DFT results

We ran HSE06 on a Pd_{Ga} center in gallium arsenide (GaAs) (most stable geometry for each charge state) (remark: the spin is unsure) and found that its change in formation energy at a hydrostatic volume change of -1.5% (charge 0) is 1 meV, its change in formation energy at a hydrostatic volume change of +1.5% (charge 0) is -1 meV, its change in formation energy at -2% biaxial strain in the (001) plane in the most favourable orientation (charge 0) is -10 meV, its change in formation energy at +2% biaxial strain in the (001) plane in the most favourable orientation (charge 0) is -10 meV, its change in formation energy at -1% strain under uniaxial stress along [110] in the most favourable orientation (charge 0) is -1 meV and its change in formation energy at +1% strain under uniaxial stress along [110] in the most favourable orientation (charge 0) is -2 meV. When the (Ag_{Zn}–Sn_{Zn}) defect complex in zinc oxide (ZnO) (most stable geometry for each charge state) is calculated with HSE06 (remark: not checked against measurements), the change in formation energy at a hydrostatic volume change of -1.5% (charge +1, Fermi level at the valence band top) is 251 meV, the change in formation energy at a hydrostatic volume change of +1.5% (charge +1, Fermi level at the valence band top) is -248 meV, the change in formation energy at -2% biaxial strain in the (001) plane (charge +1, Fermi level at the valence band top) is 520 meV, the change in formation energy at +2% biaxial strain in the (001) plane (charge +1, Fermi level at the valence band top) is -527 meV, the change in formation energy at -1% strain under uniaxial stress along [100] in the most favourable orientation (charge +1, Fermi level at the valence band top) is 84 meV and the change in formation energy at +1% strain under uniaxial stress along [100] in the most favourable orientation (charge +1, Fermi level at the valence band top) is -70 meV. When the (F_{O}–Y_{Ge}) defect complex in alpha-quartz GeO2 (P3121, #152) (most stable geometry for each charge state) is calculated with HSE06 (remark: not checked against measurements), the change in formation energy at a hydrostatic volume change of -1.5% (charge 0) is 80 meV, the change in formation energy at a hydrostatic volume change of +1.5% (charge 0) is -85 meV, the change in formation energy at -2% biaxial strain in the (001) plane (charge 0) is 140 meV, the change in formation energy at +2% biaxial strain in the (001) plane (charge 0) is -180 meV, the change in formation energy at -1% strain under uniaxial stress along [100] in the most favourable orientation (charge 0) is -10 meV and the change in formation energy at +1% strain under uniaxial stress along [100] in the most favourable orientation (charge 0) is -61 meV. When the (Ga_{In}–Ga_{In}) defect complex in cubic In2O3 (most stable geometry for each charge state) is calculated with HSE06 (remark: the pair may not be bound; not checked against measurements), the change in formation energy at a hydrostatic volume change of -1.5% (charge 0) is -266 meV, the change in formation energy at a hydrostatic volume change of +1.5% (charge 0) is 252 meV, the change in formation energy at -2% biaxial strain in the (001) plane in the most favourable orientation (charge 0) is -389 meV, the change in formation energy at +2% biaxial strain in the (001) plane in the most favourable orientation (charge 0) is 327 meV, the change in formation energy at -1% strain under uniaxial stress along [110] in the most favourable orientation (charge 0) is -83 meV and the change in formation energy at +1% strain under uniaxial stress along [110] in the most favourable orientation (charge 0) is 30 meV. We ran HSE06 on the (B_{Si}–S_{O}) defect complex in quartz (SiO2) (P3221, #154) (most stable geometry for each charge state) (remark: the supercell may bias an open shell's anisotropy; not checked against measurements) and found that its change in formation energy at a hydrostatic volume change of -1.5% (charge 0) is 40 meV, its change in formation energy at a hydrostatic volume change of +1.5% (charge 0) is -39 meV, its change in formation energy at -2% biaxial strain in the (001) plane (charge 0) is 114 meV, its change in formation energy at +2% biaxial strain in the (001) plane (charge 0) is -133 meV, its change in formation energy at -1% strain under uniaxial stress along [100] in the most favourable orientation (charge 0) is -7 meV and its change in formation energy at +1% strain under uniaxial stress along [100] in the most favourable orientation (charge 0) is -84 meV. We ran HSE06 on the (C_{O}–Y_{Hf}) defect complex in ordered Hf0.5Zr0.5O2 (Pc, #7) (ordered alloy, lowest-energy configuration for each charge state) (remark: the pair may not be bound; the supercell may bias an open shell's anisotropy; not checked against measurements) and found that its change in formation energy at a hydrostatic volume change of -1.5% (charge -2, Fermi level at the valence band top) is 283 meV, its change in formation energy at a hydrostatic volume change of +1.5% (charge -2, Fermi level at the valence band top) is -264 meV, its change in formation energy at -2% biaxial strain in the (001) plane (charge -2, Fermi level at the valence band top) is 436 meV, its change in formation energy at +2% biaxial strain in the (001) plane (charge -2, Fermi level at the valence band top) is -455 meV, its change in formation energy at -1% strain under uniaxial stress along [100] (charge -2, Fermi level at the valence band top) is 31 meV and its change in formation energy at +1% strain under uniaxial stress along [100] (charge -2, Fermi level at the valence band top) is -31 meV. We ran HSE06 on the (C_{O}–N_{O}) defect complex in ferroelectric orthorhombic HfO2 (most stable geometry for each charge state) (remark: not checked against measurements) and found that its change in formation energy at a hydrostatic volume change of -1.5% (charge +3, Fermi level at the valence band top) is 147 meV, its change in formation energy at a hydrostatic volume change of +1.5% (charge +3, Fermi level at the valence band top) is -169 meV, its change in formation energy at -2% biaxial strain in the (001) plane (charge +3, Fermi level at the valence band top) is 201 meV, its change in formation energy at +2% biaxial strain in the (001) plane (charge +3, Fermi level at the valence band top) is -224 meV, its change in formation energy at -1% strain under uniaxial stress along [100] (charge +3, Fermi level at the valence band top) is 84 meV and its change in formation energy at +1% strain under uniaxial stress along [100] (charge +3, Fermi level at the valence band top) is -90 meV. We ran HSE06 on the (Ga_{Al}–N_{O}) defect complex in theta-Al2O3 (most stable geometry for each charge state) (remark: the supercell may bias an open shell's anisotropy; not checked against measurements) and found that its change in formation energy at a hydrostatic volume change of -1.5% (charge 0) is 94 meV, its change in formation energy at a hydrostatic volume change of +1.5% (charge 0) is -92 meV, its change in formation energy at -2% biaxial strain in the (001) plane (charge 0) is 229 meV, its change in formation energy at +2% biaxial strain in the (001) plane (charge 0) is -251 meV, its change in formation energy at -1% strain under uniaxial stress along [100] (charge 0) is 40 meV and its change in formation energy at +1% strain under uniaxial stress along [100] (charge 0) is -41 meV. When a Sb_{B} center in zinc-blende BAs (most stable geometry for each charge state) is calculated with HSE06 (remark: not checked against measurements), the change in formation energy at a hydrostatic volume change of -1.5% (charge 0) is 339 meV, the change in formation energy at a hydrostatic volume change of +1.5% (charge 0) is -331 meV, the change in formation energy at -2% biaxial strain in the (001) plane in the most favourable orientation (charge 0) is 654 meV, the change in formation energy at +2% biaxial strain in the (001) plane in the most favourable orientation (charge 0) is -716 meV, the change in formation energy at -1% strain under uniaxial stress along [110] in the most favourable orientation (charge 0) is 128 meV and the change in formation energy at +1% strain under uniaxial stress along [110] in the most favourable orientation (charge 0) is -217 meV. We ran HSE06 on the (Y_{La}–V_{O}) defect complex in hexagonal La2O3 (P-3m1, #164) (most stable geometry for each charge state) (remark: not checked against measurements) and found that its change in formation energy at a hydrostatic volume change of -1.5% (charge +2, Fermi level at the valence band top) is -26 meV, its change in formation energy at a hydrostatic volume change of +1.5% (charge +2, Fermi level at the valence band top) is 8 meV, its change in formation energy at -2% biaxial strain in the (001) plane (charge +2, Fermi level at the valence band top) is -142 meV, its change in formation energy at +2% biaxial strain in the (001) plane (charge +2, Fermi level at the valence band top) is 233 meV, its change in formation energy at -1% strain under uniaxial stress along [100] in the most favourable orientation (charge +2, Fermi level at the valence band top) is 43 meV and its change in formation energy at +1% strain under uniaxial stress along [100] in the most favourable orientation (charge +2, Fermi level at the valence band top) is 39 meV. When the (B_{Si}–Cl_{C}) defect complex in 4H-SiC (P63mc, #186) (most stable geometry for each charge state) is calculated with HSE06 (remark: not checked against measurements), the change in formation energy at a hydrostatic volume change of -1.5% (charge +2, Fermi level at the valence band top) is 73 meV, the change in formation energy at a hydrostatic volume change of +1.5% (charge +2, Fermi level at the valence band top) is -76 meV, the change in formation energy at -2% biaxial strain in the (001) plane (charge +2, Fermi level at the valence band top) is 375 meV, the change in formation energy at +2% biaxial strain in the (001) plane (charge +2, Fermi level at the valence band top) is -76 meV, the change in formation energy at -1% strain under uniaxial stress along [100] in the most favourable orientation (charge +2, Fermi level at the valence band top) is 138 meV and the change in formation energy at +1% strain under uniaxial stress along [100] in the most favourable orientation (charge +2, Fermi level at the valence band top) is 1 meV. We ran HSE06 on the (Li_{Ga}–Zn_{Ga}) defect complex in monoclinic Ga2O3 (most stable geometry for each charge state) (remark: not checked against measurements) and found that its change in formation energy at a hydrostatic volume change of -1.5% (charge -1, Fermi level at the valence band top) is 122 meV, its change in formation energy at a hydrostatic volume change of +1.5% (charge -1, Fermi level at the valence band top) is -131 meV, its change in formation energy at -2% biaxial strain in the (001) plane (charge -1, Fermi level at the valence band top) is 354 meV, its change in formation energy at +2% biaxial strain in the (001) plane (charge -1, Fermi level at the valence band top) is -537 meV, its change in formation energy at -1% strain under uniaxial stress along [100] (charge -1, Fermi level at the valence band top) is 118 meV and its change in formation energy at +1% strain under uniaxial stress along [100] (charge -1, Fermi level at the valence band top) is -121 meV. We ran HSE06 on the (B_{Si}–Pt_{Si}) defect complex in Si (most stable geometry for each charge state) and found that its change in formation energy at a hydrostatic volume change of -1.5% (charge 0) is -193 meV, its change in formation energy at a hydrostatic volume change of +1.5% (charge 0) is 185 meV, its change in formation energy at -2% biaxial strain in the (001) plane in the most favourable orientation (charge 0) is -414 meV, its change in formation energy at +2% biaxial strain in the (001) plane in the most favourable orientation (charge 0) is 250 meV, its change in formation energy at -1% strain under uniaxial stress along [110] in the most favourable orientation (charge 0) is -105 meV and its change in formation energy at +1% strain under uniaxial stress along [110] in the most favourable orientation (charge 0) is 36 meV. We ran HSE06 on the (P_{Si}–V_{Zr}) defect complex in zircon-type ZrSiO4 (most stable geometry for each charge state) (remark: not checked against measurements) and found that its change in formation energy at a hydrostatic volume change of -1.5% (charge -1, Fermi level at the valence band top) is 58 meV, its change in formation energy at a hydrostatic volume change of +1.5% (charge -1, Fermi level at the valence band top) is -115 meV, its change in formation energy at -2% biaxial strain in the (001) plane (charge -1, Fermi level at the valence band top) is -50 meV, its change in formation energy at +2% biaxial strain in the (001) plane (charge -1, Fermi level at the valence band top) is -279 meV, its change in formation energy at -1% strain under uniaxial stress along [100] in the most favourable orientation (charge -1, Fermi level at the valence band top) is -72 meV and its change in formation energy at +1% strain under uniaxial stress along [100] in the most favourable orientation (charge -1, Fermi level at the valence band top) is -130 meV. When the (Hf_{Al}–V_{O}) defect complex in rhombohedral LaAlO3 (most stable geometry for each charge state) is calculated with HSE06 (remark: rough, as the host's stress is far from linear; not checked against measurements), the change in formation energy at a hydrostatic volume change of -1.5% (charge +1, Fermi level at the valence band top) is 238 meV, the change in formation energy at a hydrostatic volume change of +1.5% (charge +1, Fermi level at the valence band top) is -233 meV, the change in formation energy at +2% biaxial strain in the (001) plane (charge +1, Fermi level at the valence band top) is -413 meV, the change in formation energy at -1% strain under uniaxial stress along [100] in the most favourable orientation (charge +1, Fermi level at the valence band top) is 112 meV and the change in formation energy at +1% strain under uniaxial stress along [100] in the most favourable orientation (charge +1, Fermi level at the valence band top) is -52 meV. We ran HSE06 on the (Si_{Sb}–Te_{Sb}) defect complex in gallium antimonide (GaSb) (most stable geometry for each charge state) (remark: not checked against measurements) and found that its change in formation energy at a hydrostatic volume change of -1.5% (charge 0) is -59 meV, its change in formation energy at a hydrostatic volume change of +1.5% (charge 0) is 55 meV, its change in formation energy at -2% biaxial strain in the (001) plane in the most favourable orientation (charge 0) is -96 meV, its change in formation energy at +2% biaxial strain in the (001) plane in the most favourable orientation (charge 0) is 81 meV, its change in formation energy at -1% strain under uniaxial stress along [110] in the most favourable orientation (charge 0) is -24 meV and its change in formation energy at +1% strain under uniaxial stress along [110] in the most favourable orientation (charge 0) is 19 meV. When the (S_{N}–Zr_{Al}) defect complex in aluminum nitride (AlN) (most stable geometry for each charge state) is calculated with HSE06 (remark: not checked against measurements), the change in formation energy at a hydrostatic volume change of -1.5% (charge 0) is 443 meV, the change in formation energy at a hydrostatic volume change of +1.5% (charge 0) is -430 meV, the change in formation energy at -2% biaxial strain in the (001) plane (charge 0) is 934 meV, the change in formation energy at +2% biaxial strain in the (001) plane (charge 0) is -909 meV, the change in formation energy at -1% strain under uniaxial stress along [100] in the most favourable orientation (charge 0) is 161 meV and the change in formation energy at +1% strain under uniaxial stress along [100] in the most favourable orientation (charge 0) is -167 meV. When Ge on Y's site next to Hf on Y's site in cubic Y2O3 (Ia-3) (in its lowest form at each charge) is calculated with HSE06 (remark: not checked against measurements), the change in formation energy at a hydrostatic volume change of -1.5% (charge 0) is -56 meV, the change in formation energy at a hydrostatic volume change of +1.5% (charge 0) is 46 meV, the change in formation energy at -2% biaxial strain in the (001) plane in the most favourable orientation (charge 0) is -176 meV, the change in formation energy at +2% biaxial strain in the (001) plane in the most favourable orientation (charge 0) is -80 meV, the change in formation energy at -1% strain under uniaxial stress along [110] in the most favourable orientation (charge 0) is -69 meV and the change in formation energy at +1% strain under uniaxial stress along [110] in the most favourable orientation (charge 0) is -23 meV. We ran HSE06 on the (Ca_{Ga}–V_{N}) defect complex in gallium nitride (GaN) (most stable geometry for each charge state) (remark: not checked against measurements) and found that its change in formation energy at a hydrostatic volume change of -1.5% (charge +1, Fermi level at the valence band top) is 204 meV, its change in formation energy at a hydrostatic volume change of +1.5% (charge +1, Fermi level at the valence band top) is -212 meV, its change in formation energy at -2% biaxial strain in the (001) plane (charge +1, Fermi level at the valence band top) is 497 meV, its change in formation energy at +2% biaxial strain in the (001) plane (charge +1, Fermi level at the valence band top) is -444 meV, its change in formation energy at -1% strain under uniaxial stress along [100] in the most favourable orientation (charge +1, Fermi level at the valence band top) is 109 meV and its change in formation energy at +1% strain under uniaxial stress along [100] in the most favourable orientation (charge +1, Fermi level at the valence band top) is -65 meV. We ran HSE06 on the (Mg_{C}–O_{C}) defect complex in diamond (C) (most stable geometry for each charge state) (remark: the spin is unsure) and found that its change in formation energy at a hydrostatic volume change of -1.5% (charge 0) is 529 meV, its change in formation energy at a hydrostatic volume change of +1.5% (charge 0) is -523 meV, its change in formation energy at -2% biaxial strain in the (001) plane in the most favourable orientation (charge 0) is 927 meV and its change in formation energy at -1% strain under uniaxial stress along [110] in the most favourable orientation (charge 0) is 189 meV. We ran HSE06 on Mg on Cu's site next to a vacancy of O in Cu2O (Pn-3m) (in its lowest form at each charge) (remark: not checked against measurements) and found that its change in formation energy at a hydrostatic volume change of -1.5% (charge -1, Fermi level at the valence band top) is -283 meV, its change in formation energy at a hydrostatic volume change of +1.5% (charge -1, Fermi level at the valence band top) is 238 meV, its change in formation energy at -2% biaxial strain in the (001) plane in the most favourable orientation (charge -1, Fermi level at the valence band top) is -264 meV, its change in formation energy at +2% biaxial strain in the (001) plane in the most favourable orientation (charge -1, Fermi level at the valence band top) is -169 meV, its change in formation energy at -1% strain under uniaxial stress along [110] in the most favourable orientation (charge -1, Fermi level at the valence band top) is -101 meV and its change in formation energy at +1% strain under uniaxial stress along [110] in the most favourable orientation (charge -1, Fermi level at the valence band top) is -67 meV. We ran HSE06 on the (N_{O}–N_{O}) defect complex in HfSiO4 (I41/amd, #141) (most stable geometry for each charge state) (remark: the pair may not be bound; not checked against measurements) and found that its change in formation energy at a hydrostatic volume change of -1.5% (charge -2, Fermi level at the valence band top) is 154 meV, its change in formation energy at a hydrostatic volume change of +1.5% (charge -2, Fermi level at the valence band top) is -160 meV, its change in formation energy at -2% biaxial strain in the (001) plane (charge -2, Fermi level at the valence band top) is 196 meV, its change in formation energy at +2% biaxial strain in the (001) plane (charge -2, Fermi level at the valence band top) is -222 meV, its change in formation energy at -1% strain under uniaxial stress along [100] in the most favourable orientation (charge -2, Fermi level at the valence band top) is 45 meV and its change in formation energy at +1% strain under uniaxial stress along [100] in the most favourable orientation (charge -2, Fermi level at the valence band top) is -52 meV. When the (S_{As}–H_{i}) defect complex in CuAu-type In0.5Ga0.5As (ordered alloy, lowest-energy configuration for each charge state) is calculated with HSE06 (remark: not checked against measurements), the change in formation energy at a hydrostatic volume change of -1.5% (charge 0) is 26 meV, the change in formation energy at a hydrostatic volume change of +1.5% (charge 0) is -29 meV, the change in formation energy at -2% biaxial strain in the (001) plane (charge 0) is 67 meV, the change in formation energy at +2% biaxial strain in the (001) plane (charge 0) is -72 meV, the change in formation energy at -1% strain under uniaxial stress along [100] of the tetragonal cell in the most favourable orientation (charge 0) is -5 meV and the change in formation energy at +1% strain under uniaxial stress along [100] of the tetragonal cell in the most favourable orientation (charge 0) is -42 meV. When a Pt_{Ga} center in gallium phosphide (GaP) (most stable geometry for each charge state) is calculated with HSE06 (remark: the spin is unsure; not checked against measurements), the change in formation energy at a hydrostatic volume change of -1.5% (charge +1, Fermi level at the valence band top) is -16 meV, the change in formation energy at a hydrostatic volume change of +1.5% (charge +1, Fermi level at the valence band top) is 16 meV, the change in formation energy at -2% biaxial strain in the (001) plane in the most favourable orientation (charge +1, Fermi level at the valence band top) is -232 meV, the change in formation energy at +2% biaxial strain in the (001) plane in the most favourable orientation (charge +1, Fermi level at the valence band top) is 27 meV and the change in formation energy at -1% strain under uniaxial stress along [110] in the most favourable orientation (charge +1, Fermi level at the valence band top) is -13 meV.